At the HSE06 level, the Sn–H complex (Sn$_\text{Hf}$–H$_\text{i}$) in monoclinic hafnium oxide (total magnetic moment 1 μB for q = 0 and 0 μB for q = -1, metastable configuration at q = -1) (remark: one charge is never the lowest (negative U); the host also self-traps holes; such energies were too low in their lab check) shows a vertical emission energy if radiative (hole capture at charge -1) of 2.84 eV and a vertical photoionization energy (hole release from charge 0) of 5.18 eV.